Crystal, System, Functional, Remark, Result
amorphous InGaZnO4 of low density (5.53 g/cm³), "Zn atom (neighbours O at 1.87, 1.94, 1.95 and 2.06 Å; nearest metal Ga at 2.87 Å; 3.35 Å from the defect) at interstitial H (charge 0; as H on metal; nearest metals Zn at 1.8 Å, Zn at 1.8 Å, Zn at 2.5 Å, Zn at 2.6 Å and Ga at 2.8 Å)", HSE06 on r2SCAN geometries, a learned potential made the glass; the structure isn't a minimum in HSE06; this form is never the stable one in HSE06, net s spin on the atom (in its PAW sphere) -0.001 electrons; net p spin on the atom (in its PAW sphere) 0.000 electrons; net d spin on the atom (in its PAW sphere) 0.004 electrons
a-GaZnO (Ga:Zn = 5:1), "Ga atom (neighbours O at 1.84, 1.87, 1.91, 1.97 and 2.08 Å; nearest metal Ga at 2.89 Å; 4.48 Å from the defect) at an O vacancy (charge +1; the missing O was bonded to 1 Ga and 2 Zn; nearest metals Ga at 1.9 Å, Zn at 2.3 Å, Zn at 2.5 Å, Ga at 3.3 Å and Ga at 3.5 Å)", r2SCAN, a learned potential made the glass; this form is never the stable one in HSE06, net s spin on the atom (in its PAW sphere) 0.002 electrons; net p spin on the atom (in its PAW sphere) 0.002 electrons; net d spin on the atom (in its PAW sphere) 0.001 electrons
a-InGaO (In:Ga = 1:2), "In atom (neighbours O at 2.06, 2.10, 2.11, 2.17 and 2.30 Å; nearest metal Ga at 2.92 Å; 4.73 Å from the defect) at an O vacancy (charge +1; the missing O was bonded to 2 In and 1 Ga; nearest metals Ga at 1.9 Å, In at 2.1 Å, In at 2.4 Å, Ga at 3.0 Å and Ga at 3.4 Å)", LAK on r2SCAN geometries, a learned potential made the glass; this form is never the stable one in HSE06, net s spin on the atom (in its PAW sphere) 0.004 electrons; net p spin on the atom (in its PAW sphere) 0.003 electrons; net d spin on the atom (in its PAW sphere) 0.001 electrons
amorphous In-Zn oxide (In:Zn = 1:2), "H atom (neighbours Zn at 1.69 Å (which has 4 O), Zn at 1.80 Å (4 O); nearest O at 2.32 and 2.52 Å) at interstitial H (charge 0; as H on metal; nearest metals Zn at 1.7 Å, Zn at 1.8 Å, Zn at 2.9 Å, In at 3.1 Å and Zn at 3.2 Å)", r2SCAN, a learned potential made the glass; this form is never the stable one in HSE06, net s spin on the atom (in its PAW sphere) 0.131 electrons
amorphous In-Ga-Zn-O (In:Ga:Zn = 1:3:6), "Zn atom (neighbours O at 1.93, 1.94, 2.00 and 2.01 Å; nearest metal Zn at 2.95 Å; 4.66 Å from the defect) at an O vacancy (charge +1; the missing O was bonded to 1 Ga and 3 Zn; nearest metals Zn at 1.7 Å, Zn at 2.0 Å, Zn at 2.6 Å, Ga at 2.7 Å and Ga at 3.4 Å)", r2SCAN, a learned potential made the glass; this form is never the stable one in HSE06, net s spin on the atom (in its PAW sphere) 0.002 electrons; net p spin on the atom (in its PAW sphere) 0.001 electrons; net d spin on the atom (in its PAW sphere) 0.001 electrons
amorphous In-Ga-Zn-O (In:Ga:Zn = 1:1:2), "In atom (neighbours O at 2.11, 2.12, 2.13, 2.16 and 2.21 Å; nearest metal Zn at 3.06 Å; 3.95 Å from the defect) at an O vacancy (charge +1; the missing O was bonded to 1 In and 2 Zn; nearest metals Zn at 1.7 Å, Zn at 2.2 Å, In at 2.2 Å, Zn at 2.8 Å and In at 3.2 Å)", LAK on r2SCAN geometries, a learned potential made the glass; it may ionize in a larger cell; this form is never the stable one in HSE06, net s spin on the atom (in its PAW sphere) 0.003 electrons; net p spin on the atom (in its PAW sphere) 0.000 electrons; net d spin on the atom (in its PAW sphere) 0.001 electrons
amorphous In-Ga-Zn-O (In:Ga:Zn = 2:1:2), "In atom (neighbours O at 2.10, 2.12, 2.12, 2.23, 2.28 and 2.46 Å; nearest metal Ga at 2.93 Å; 5.3 Å from the defect) at an O vacancy (charge +1; the missing O was bonded to 2 In and 1 Ga; nearest metals In at 1.7 Å, In at 2.1 Å, Ga at 2.1 Å, Ga at 3.2 Å and Zn at 3.4 Å)", LAK on r2SCAN geometries, a learned potential made the glass; it may ionize in a larger cell; this form is never the stable one in HSE06, net s spin on the atom (in its PAW sphere) 0.003 electrons; net p spin on the atom (in its PAW sphere) 0.001 electrons; net d spin on the atom (in its PAW sphere) 0.001 electrons
a-InGaO (In:Ga = 1:1), "In atom (neighbours O at 2.06, 2.12, 2.17, 2.19, 2.30 and 2.45 Å; nearest metal In at 3.16 Å; 5.32 Å from the defect) at an O vacancy (charge +1; the missing O was bonded to 2 In and 1 Ga; nearest metals In at 2.0 Å, Ga at 3.1 Å, In at 3.1 Å, Ga at 3.2 Å and Ga at 3.2 Å)", LAK on r2SCAN geometries, a learned potential made the glass; this form is never the stable one in HSE06, net s spin on the atom (in its PAW sphere) 0.002 electrons; net p spin on the atom (in its PAW sphere) 0.000 electrons; net d spin on the atom (in its PAW sphere) 0.000 electrons